Simulation summary

- LaRu₂P₂ (I4/mmm): PET-OMat-S (machine-learned potential) ΔHf -1.1 eV per atom
- Pt2Pd2GeSi3 (Pm): DFT (PBE) (remark: doubtful: it includes the strain energy of another functional's geometry) ΔHf -0.6 eV per atom
- MoReS₄ (Cm): DFT (LDA) (remark: doubtful: it includes the strain energy of another functional's geometry) ΔHf -0.8 eV per atom
- Sc3InAlN5 (Cm), +3.6% biaxial strain in the (100) plane: SevenNet-l3i5+D3(BJ) (machine-learned potential) volume 12 Å³ per atom